Crystal & Space group & Case & Method & Nuclear quadrupole coupling constant of ¹⁷O [MHz] & Integrated spin magnetization in the atom's Voronoi volume [electrons] \\
\hline
quartz (SiO2) & P3221 & Au-for-Si substitution (Au(Si)), charge -2, spin 1/2, about C1 symmetry, nucleus: O with 2 Si at 1.61 to 1.62 Å, 3.49 Å from the atom with the most spin & r2SCAN on HSE06 geometries & -5.20 & 0.013 \\